First-principles data

| compound | space group | case | theory | remark | result |
|---|---|---|---|---|---|
| an O vacancy in amorphous In-Ga-Zn oxide (In:Ga:Zn = 2:1:1) | - | 171-atom sample no. 3 | HSE06 (relaxed in HSE06) + transition-state theory with r2SCAN prefactors | a learned potential made the glass; not checked against measurements; the highest saddle's energy is only estimated | activation energy of the defect's diffusivity (charge +2, 100 to 400 °C) 1.30 eV; log10 of the diffusivity's Arrhenius prefactor in cm²/s (charge +2, 100 to 400 °C) -0.2 |
| PdBi | P63/mmc | r2SCAN structure | GGA-PBEsol | - | product ρλ of resistivity and mean free path (constant mean free path, along a) 9.72 ×10⁻¹⁶ Ω m²; product ρλ of resistivity and mean free path (constant mean free path, along c) 11.6 ×10⁻¹⁶ Ω m²; product ρλ of resistivity and mean free path (constant mean free path, from the conductivity's mean over directions) 10.3 ×10⁻¹⁶ Ω m² |
| zinc-blende gallium arsenide | - | Ti substituting for Ga, net spin 0 μB at charge +1 and 1 μB at charge 0 | r2SCAN meta-GGA | such values missed their lab check | relaxation energy (charge +1, from the geometry of charge 0) 0.10 eV; Huang Rhys factor (charge +1, from the geometry of charge 0) 4.6; effective phonon energy (charge +1, along the +1/0 configuration coordinate) 20 meV; relaxation energy (charge 0, from the geometry of charge +1) 0.10 eV; Huang Rhys factor (charge 0, from the geometry of charge +1) 4.5; effective phonon energy (charge 0, along the +1/0 configuration coordinate) 21 meV |
| Rh_1 on clean InP(110) | - | including any reaction with the surface | GGA-PBEsol | the same calculation in r2SCAN+rVV10 missed its lab check; it reacts with the surface, and a lower structure may well be missing | binding energy against the free atom (positive if bound) 5.33 eV |